molybdenum mononitride in Pnma, vacancy-mediated cadmium diffusion, substituting for Mo, with an Mo vacancy partner, cell setting b < c < a
functional: DFT (r2SCAN)
remark: not checked against measurements; the perfect host can distort, which makes this less sure; a structure wasn't relaxed in its final electronic state; activation energies built on it missed their lab check
migration barrier (along [010]): 3.15 eV
upper bound on the migration barrier (within the (100) plane): 3.44 eV
upper bound on the migration barrier (in all three dimensions): 3.68 eV
top of the highest hop in which the guest moves (above the lowest guest-vacancy pair): 0.33 eV

H on O's site in a stack of amorphous HfO2 between TiN(001) electrodes, 1.8 Å from the electrode's outer plane at interface 1, at a site bonded to 2 Hf + 1 Ti, 8.6×10¹³ per cm²
functional: DFT-PBEsol
remark: one site in one model; only its sign was checked against measurements
shift of the electron barrier (positive if the effective work function rises): -0.08 eV